Formula & Case & Functional & Remark & Smallest bond length d(N–H) [Å] & max. N-H bond distance [Å] & N–Ru bond length to the adsorbate [Å] \\
\hline
a-Si2N2O whose surface holds 1.7 NH2, 3.4 OH and 3.4 NH per nm² & surface N atom (bonded to 2 H, and to Ru of the adsorbate; 0.7 Å above the adsorbate-free surface's top heavy atom) beside reacted RuO4 (turned into H2NO4Ru (with NH2 from the slab, on Si)), surface concentration Γ = 0.85 nm⁻² & r2SCAN+rVV10 & one small patch, and a learned potential made the glass; the surface is metastable, as it has a lower form; other products may be lower & 1.01 & 1.02 & 1.90 \\